Computed values

Compound & Symmetry & Functional & Result \\
\hline
BaZnOTe & R3m & r2SCAN & volume 26.0 Å³ per atom \\
CaHf(AsO$_{4}$)$_{2}$ & C2/m & r2SCAN+rVV10 & formation energy -2.41 eV per atom \\
lithium vanadyl phosphate (LiVO(PO$_{4}$)) & Pnma & Meep, on r2SCAN+U with the gap of HSE06 & wire-grid extinction ratio at 193 nm 18.7 dB; wire-grid transmittance at 193 nm 38 % \\
HfTaN & P4/nmm & r2SCAN & width of the hyperbolic range of photon energy 0.00 eV; chroma C* 18; lightness L* 77.6; redness a* -1; yellowness b* 18; least plasma energy over polarisations 5.11 eV \\